First-principles data

compound	space group	case	method	result
TaVW4	P4/mmm	(110) surface, d_slab = 6.7 Å	HSE12+SOC	calculated band gap 0.00 eV
CoAu2Cu3Sn6	P3m1	Ni_Cu (next to 1 Co, 1 Cu and 6 Sn), 1/9 substitution	HSE12	density of states within about 0.4 eV of the Fermi level 0.314 states/eV per atom